a-InGaZnO4 (low density, 5.24 g/cc), Zn atom (bonded to 4 O; 3.28 Å from the defect) at an O vacancy (charge +2; the missing O was bonded to 3 In and 1 Zn; nearest metals In at 2.4 Å, In at 2.6 Å, Zn at 2.8 Å, In at 3.2 Å and Zn at 3.3 Å) by r2SCAN (remark: such values missed their lab check; a learned potential made the glass; includes a lasting rearrangement of the glass) -> quadrupole coupling C_Q of ⁶⁷Zn -20.6 MHz, field-gradient asymmetry η 0.77
a-InGaZnO (In:Ga:Zn = 5:1:3), Zn atom (bonded to 3 O; to 4 O without the defect; 2.54 Å from the defect) at an O vacancy (charge +2; the missing O was bonded to 1 Ga and 2 Zn; nearest metals Zn at 2.4 Å, Zn at 2.5 Å, Ga at 2.7 Å, In at 2.9 Å and Ga at 3.4 Å) by LAK on r2SCAN geometries (remark: such values missed their lab check; a learned potential made the glass) -> quadrupole coupling C_Q of ⁶⁷Zn 58.3 MHz
a-InGaZnO (In:Ga:Zn = 1:3:6), Zn atom (bonded to 4 O; to 5 O without the defect; 2.39 Å from the defect) at an O vacancy (charge +2; the missing O was bonded to 1 Ga and 3 Zn; nearest metals Zn at 2.1 Å, Zn at 2.4 Å, Ga at 2.5 Å, Ga at 2.9 Å and Zn at 3.2 Å) by HSE06 on r2SCAN geometries (remark: such values missed their lab check; a learned potential made the glass; the structure isn't a minimum in HSE06; includes a lasting rearrangement of the glass) -> quadrupole coupling C_Q of ⁶⁷Zn 10.3 MHz
a-InGaZnO (In:Ga:Zn = 4:2:3), Zn atom (bonded to 4 O; 3.28 Å from the defect) at an O vacancy holding two H (charge +2; as one H on metal and a hydroxyl; the missing O was bonded to 4 In; nearest metals In at 2.1 Å, In at 2.3 Å, In at 2.6 Å, In at 2.6 Å and In at 3.3 Å) by LAK on r2SCAN geometries (remark: such values missed their lab check; a learned potential made the glass) -> quadrupole coupling C_Q of ⁶⁷Zn -19.3 MHz
a-InGaZnO (In:Ga:Zn = 2:2:1), Zn atom (bonded to 4 O at 1.82 to 2.24 Å), pristine structure from quench run 8 by r2SCAN with semicore states (remark: such values missed their lab check; a learned potential made the glass) -> quadrupole coupling C_Q of ⁶⁷Zn -47.0 MHz
a-InGaZnO (In:Ga:Zn = 1:3:2), Zn atom (bonded to 4 O; 3.87 Å from the defect) at an O vacancy holding one H (charge +1; as H on metal; the missing O was bonded to 1 In and 2 Ga; nearest metals Ga at 1.9 Å, Ga at 1.9 Å, In at 2.7 Å, Zn at 3.4 Å and In at 3.5 Å) by LAK on r2SCAN geometries (remark: such values missed their lab check; a learned potential made the glass) -> quadrupole coupling C_Q of ⁶⁷Zn -28.2 MHz
amorphous In-Zn oxide (In:Zn = 1:5), Zn atom (bonded to 4 O; 2.69 Å from the defect) (the lower in coupling of 2 such) at interstitial H (charge -1; as H on metal; nearest metals Zn at 1.6 Å, Zn at 1.7 Å, Zn at 2.7 Å, Zn at 2.7 Å and Zn at 2.8 Å) by LAK on r2SCAN geometries (remark: such values missed their lab check; a learned potential made the glass; usually not the lowest form at this charge) -> quadrupole coupling C_Q of ⁶⁷Zn -16.1 MHz
amorphous In-Zn oxide (In:Zn = 1:3), Zn atom (bonded to 4 O; 2.84 Å from the defect) at an O vacancy holding two H (charge +2; as one H on metal and a hydroxyl; the missing O was bonded to 3 In and 1 Zn; nearest metals Zn at 2.1 Å, In at 2.1 Å, In at 2.2 Å, In at 2.7 Å and Zn at 2.8 Å) by HSE06 on r2SCAN geometries (remark: such values missed their lab check; a learned potential made the glass; the sign means little, as η is near 1) -> quadrupole coupling C_Q of ⁶⁷Zn -17.1 MHz
amorphous In-Ga-Zn oxide (In:Ga:Zn = 1:1:2), Zn atom (bonded to 5 O; 3.22 Å from the defect) at an O vacancy holding two H (charge +2; as one H on metal and a hydroxyl; the missing O was bonded to 2 In and 2 Zn; nearest metals Zn at 1.8 Å, In at 2.1 Å, In at 2.4 Å, Zn at 3.0 Å and Ga at 3.4 Å) by HSE06 on r2SCAN geometries (remark: such values missed their lab check; a learned potential made the glass) -> quadrupole coupling C_Q of ⁶⁷Zn -27.5 MHz
a-In-Zn-O (cation ratio In:Zn = 1:1), Zn atom (bonded to 4 O; 3.14 Å from the defect) at an O vacancy holding two H (charge 0; as two H on metals; the missing O was bonded to 2 In and 1 Zn; nearest metals Zn at 1.9 Å, In at 2.0 Å, In at 2.1 Å, In at 3.1 Å and In at 3.4 Å) by HSE06 on r2SCAN geometries (remark: such values missed their lab check; a learned potential made the glass; includes a lasting rearrangement of the glass) -> quadrupole coupling C_Q of ⁶⁷Zn 29.5 MHz
amorphous In-Ga-Zn oxide (In:Ga:Zn = 2:1:2), Zn atom (bonded to 4 O; to 5 O without the defect; 2.79 Å from the defect) at an O vacancy (charge +2; the missing O was bonded to 2 In and 1 Zn; nearest metals In at 2.3 Å, In at 2.4 Å, Zn at 2.8 Å, In at 2.8 Å and In at 3.1 Å) by LAK on r2SCAN geometries (remark: such values missed their lab check; a learned potential made the glass) -> quadrupole coupling C_Q of ⁶⁷Zn 44.5 MHz